First-principles data

r²SCAN predicts that C segregant at the O-terminated Ir(111)/SiO2(0001) coincidence interface (SiO2 as α-quartz) (most stable site, one solute atom per 0.83 nm², matched at 13:4 surface cells, rotated by 13.9°, SiO2 strained by -0.4% and -0.4%) (remark: an idealized interface, with no sites tried inside the SiO2; the partner has distorted) has a q_Bader of the C solute of 1.38 e and an atomic volume of the C solute (Voronoi) of 9.9 Å3.